Simulation summary

Formula & Space group & Method & Remark & Harmonic mean of the directional hole effective masses [m₀] \\
\hline
Li2Sr2CTe & Pmn21 & DFT (PBEsol) & - & 0.450 \\
ordered NaTa₀.₅Nb₀.₅O₃ & R3 & DFT (PBEsol) & doubtful & 4.726 \\
Cd3HgMgSe5 & Cm & r2SCAN meta-GGA & - & 0.248 \\
Ba₄F₄I₃Cl & I4mm & DFT (PBE) & doubtful & 1.323 \\